SOGGA gives Mn3Ge (P6_3/mmc, No. 194) (under 4 GPa) a near-Fermi-level density of states (DOS, window half-width ≈ 0.2 eV) of 1.276 states/eV per atom, a spin polarization ratio near the Fermi energy of 54.12 % and a max. atomic spin moment m_s of 1.415 μ_B. In the lab, Mn3Ge (hexagonal, P63/mmc) at ambient pressure shows an ordered moment of 2 μB (for Mn, neutron diffraction).
LDA+U gives Pb2FeTaO6 (P4/mmm) (-3.6% biaxial strain in the (110) plane) (remark: not the ground state) a net magnetic moment μ of 0.50 μ_B/atom.
DFT (r2SCAN) gives NbAu2 (P6/mmm, No. 191) (biaxially strained by -4.5% in the (11-20) plane, cell otherwise fixed) a near-Fermi-level density of states (DOS, window half-width ≈ 0.2 eV) of 0.272 states/eV per atom, a strain energy of 121.5 meV/atom and a ⟨σ_∥⟩ (tension positive) of -28.45 GPa.
EAM (force field) gives W3Au (Pm-3n) (+1.6% uniaxial strain along [111]) a strain energy of 3.818 meV/atom and a uniaxial stress (tension positive) of 4.512 GPa.
MGGAC gives HfSnSe2Te2 (P3m1, No. 156) a calculated energy band gap of 0.00 eV.
PET-OMat-S (machine-learned potential) gives HfIrSn (F-43m, No. 216) a lowest zone-centre optic mode frequency (negative when imaginary) of 121.1 cm^-1.
DFT (r2SCAN) gives PbSi5Ge6 (P3m1) a lattice constant a of 3.976 Å, a lattice parameter c of 19.97 Å, a mass density of 4.758 g/cm^3, an average nearest-neighbor distance of 2.430 Å, a minimum first-shell distance around Ge of 2.392 Å and a longest Ge–neighbour distance in the first coordination sphere of 2.619 Å.
WC gives Au3GaSbBi (P21/m) a near-Fermi-level density of states (DOS, window half-width ≈ 0.4 eV) of 0.373 states/eV per atom.
BLYP+D3(BJ) predicts that Cd4SSe3 (Pmm2, No. 25) has a speed of sound (shear waves, polycrystal) of 1.428 km s⁻¹ and a Debye temperature from elastic wave velocities of 159.8 K.
BLYP gives 4H-SiC (+1.5% [1-100]/[11-20] shear strain) a hole conductivity effective mass (directional harmonic mean) of 0.744 m0. Measurements on unstrained SiC (4H, P63mc) find a hole mass of 1 m_e (300 K).
DFT (r2SCAN) gives Ca2CoWO6 (Fm-3m, No. 225) a net magnetic moment μ of 0.30 μ_B/atom.
LDA+SOC predicts that Nb2WReTe8 (Pmm2, No. 25) has a calculated energy band gap of 0.00 eV.